With DFT (PBEsol), we obtain for VFeCa$_{2}$O$_{6}$ in P4/mmm a calculated energy gap of 0.00 eV.

With DFT (PBEsol), we obtain for Ru$_{6}$NbAl in P4/mmm (+2.4% biaxial strain in the (001) plane) an electronic DOS in a window of about ±0.2 eV centered on the Fermi energy of 1.364 states/eV per atom, a ΔE vs. the undeformed cell of 13.77 meV/atom and a mean in-plane stress σ$_{∥}$ (positive = tensile) of 6.069 GPa.

Calculations on YLuSe2F2 in R-3m, rhombohedral with DFT (PBE) yield a lattice constant a of 4.037 Å, a lattice parameter c of 26.74 Å, a D$_{calc}$ of 6.067 g/cc, a nearest-neighbor distance averaged over all atoms of 2.581 Å, a shortest F–neighbor distance in the first coordination shell of 2.357 Å and a maximum distance from F to its first-shell neighbors of 2.434 Å.

Calculations on Mn$_{2}$SeTe in P-6m2 (on the lattice of Mn2STe) with DFT (PBEsol) yield a ⟨v$_{F}$⟩ of 3.422 10⁵ m/s and a largest local spin magnetic moment μ$_{spin}$ of 3.691 Bohr magnetons.

With AM05, we obtain for L10 iron palladium a volume of 13.1 Å³ per atom.

Calculations on a sheet of SnSSe (+1.5% biaxial strain in its plane) with HSE06@PBE yield a calculated minimum direct band gap of 2.071 eV.

With r2SCAN+rVV10, we obtain for Cu$_{8}$NiPt$_{3}$ in Pmmm (-0.75% uniaxial strain along [100]) an electronic DOS in a window of about ±0.4 eV centered on the Fermi energy of 0.547 states/eV per atom.

With r2SCAN meta-GGA, we obtain for In2GaAs2Sb in P-3m1 an electronic DOS in a window of about ±0.2 eV centered on the Fermi energy of 0.428 states/eV per atom.

Calculations on Ti$_{2}$SnPb$_{3}$O$_{9}$ in P4/mmm with DFT (PBE) yield a calculated energy gap of 1.80 eV.

With r2SCAN meta-GGA, we obtain for cubic Laves phase CuBe$_{2}$ (at 9 GPa) a volume of 8.4 Å³ per atom.

With AM05, we obtain for MoGa4 in Immm (at 2 GPa) (remark: doubtful) an electronic DOS in a window of about ±0.2 eV centered on the Fermi energy of 0.237 states/eV per atom.

Calculations on Ga$_{3}$Se$_{2}$S in Cm with PET-OMat-S+D3(BJ) (machine-learned potential) yield a K$_{0}$ of 32 GPa.